| Formula | System | Theory | Remark | Bader charge of Hf (with the core hole, counting its charge) [e] |
|---|---|---|---|---|
| fluorinated monoclinic HfO2(-111), with 18.3 F per nm² | surface Hf atom (bonded to 3 O, 4 F and H; 2.2 Å below the adsorbate-free surface's top heavy atom) beside intact adsorbed SiH3(NiPr2), coverage 0.76 per nm² | r²SCAN on r²SCAN+rVV10 geometries | the surface is metastable, as it has a lower form; a bond of the surface opens; less sure, as electrons probably drifted into a level that the hole pulls down | 2.72 |